Calculated properties

Within HSE06+D3, trigonal ordered GaTe$_{0.75}$Se$_{0.25}$ (space group P3m1) (+1.5% [0001]/[11$\bar{2}$0] shear strain) is found to have a lowest Γ-point phonon frequency excluding acoustic modes (imaginary reported as negative) of 14.09 cm⁻¹.

orthorhombic Sn$_3$Mo$_2$Sb (space group Fmm2) was studied in r2SCAN, where its lowest Γ-point phonon frequency excluding acoustic modes (imaginary reported as negative) equals 107.7 cm⁻¹.

tetragonal LiAu$_3$Y$_4$ (space group P4/mmm) ((001) in-plane biaxial strain of -2.4%) was studied in PET-OMat-S (machine-learned potential), where its lowest Γ-point phonon frequency excluding acoustic modes (imaginary reported as negative) equals 36.01 cm⁻¹.

orthorhombic ordered Ga$_{0.75}$Al$_{0.25}$Sb$_{0.5}$As$_{0.5}$ (space group Pmm2) was studied in PET-MAD-S 1.6 (machine-learned potential), where its lowest Γ-point phonon frequency excluding acoustic modes (imaginary reported as negative) equals 55.36 cm⁻¹.

Within Stillinger-Weber (force field), tetragonal ordered Cd$_{0.25}$Hg$_{0.25}$Zn$_{0.5}$Se (space group P$\bar{4}$2m) (+1.5% [110]/[001] shear strain) is found to have a lowest Γ-point phonon frequency excluding acoustic modes (imaginary reported as negative) of 81.70 cm⁻¹.

Within rVV10, monoclinic Ge$_3$S$_5$Se (space group Cm) is found to have a lowest Γ-point phonon frequency excluding acoustic modes (imaginary reported as negative) of 61.08 cm⁻¹.

Within SevenNet-0 (machine-learned potential), Heusler AlCo$_2$Nb (space group Fm$\bar{3}$m) is found to have a lowest Γ-point phonon frequency excluding acoustic modes (imaginary reported as negative) of 40.98 cm⁻¹.

Within PBEsol, tetragonal ZrSc$_2$Al$_2$ (space group I4/mmm) is found to have a lowest Γ-point phonon frequency excluding acoustic modes (imaginary reported as negative) of 125.6 cm⁻¹.

PdCu2 (space group C2/m) (at 8 GPa) was studied in r2SCAN, where its lowest Γ-point phonon frequency excluding acoustic modes (imaginary reported as negative) equals 115.5 cm⁻¹.

cubic SnSc$_3$O (space group Pm$\bar{3}$m) was studied in PBEsol, where its lowest Γ-point phonon frequency excluding acoustic modes (imaginary reported as negative) equals 151.5 cm⁻¹.

Within HSE06, triclinic RuLaBa$_2$O$_6$ (space group P$\bar{1}$) (at 16 GPa) (remark: not the ground state; doubtful: the cells may differ in a second way, such as a distortion that only some of them made, so their differences needn't come from the stated change) is found to have a lowest Γ-point phonon frequency excluding acoustic modes (imaginary reported as negative) of 62.93 cm⁻¹.

Within r2SCAN, monoclinic BaMgB2O5 (space group C2) ((100) in-plane biaxial strain of -1%) is found to have a lowest Γ-point phonon frequency excluding acoustic modes (imaginary reported as negative) of 119.5 cm⁻¹.

Within PET-OMAD-S (machine-learned potential), trigonal AlGa$_2$Ni$_2$ (space group P$\bar{3}$m1) ((0001) in-plane biaxial strain of +1%) is found to have a lowest Γ-point phonon frequency excluding acoustic modes (imaginary reported as negative) of 134.6 cm⁻¹.

K2NaSbO4 (space group I-4) was studied in LDA, where its lowest Γ-point phonon frequency excluding acoustic modes (imaginary reported as negative) equals 34.89 cm⁻¹.

Within PBEsol, 10H-carborundum (space group P3m1) ((10$\bar{1}$0) in-plane biaxial strain of +1%) is found to have a lowest Γ-point phonon frequency excluding acoustic modes (imaginary reported as negative) of 88.51 cm⁻¹, a direction-averaged optical dielectric constant of 7.236 and an orientationally averaged refractive index in the long-wavelength limit of 2.690. As measured, unstrained SiC (hexagonal, P63mc) has a refractive index of 2.68 (single crystal, at 495.9 nm, 298 K). As measured, unstrained SiC (α) has an electronic permittivity of 6.7 (from n squared).

Within PET-OMAD-S (machine-learned potential), cubic AlZnMgSr (space group F$\bar{4}$3m) (at 1.5 GPa) is found to have a lowest Γ-point phonon frequency excluding acoustic modes (imaginary reported as negative) of 105.1 cm⁻¹.